a-SiO₂ with an OH site density of 4.1 sites/nm², H2O adsorbed on a full inhibitor layer of acetic acid (bound by AcOH + OH* → C2H3O2* + H2O; 3.4 per nm²), 1.45 nm² cell, gas at 10 Pa
functional: transition-state theory on HSE06-D3(BJ)//r2SCAN+rVV10
remark: r2SCAN+rVV10 missed its lab check on layers' densities and losses; one patch of a glass that a learned potential made; the slab has a lower form
log10 θ_mol,eq (fractional, non-reactive) at 250 °C: -7.3